Simulation summary

When the dissociation of YH3 into YH2 and H in the gas phase is calculated with ωB97M-V//ωB97X-D3(BJ) (remark: not checked against measurements), the D_0 is 3.12 eV.

We ran ωB97M-V//ωB97X-D3(BJ) on the gas-phase dissociation GeMe(OMe)2 → GeMe(OMe) + OCH3 (remark: not checked against measurements) and found that its D_0 is 2.03 eV.

When the gas-phase dissociation BMe2(OAc) → BMe2 + OAc is calculated with PBE0-D3(BJ)//ωB97X-D3(BJ) (remark: not checked against measurements), the D_0 is 5.48 eV.

We ran CCSD(T)//ωB97X-D3(BJ) on the gas-phase dissociation ScCl2(NHMe) → ScCl(NHMe) + Cl (remark: not checked against measurements) and found that its D_0 is 5.43 eV.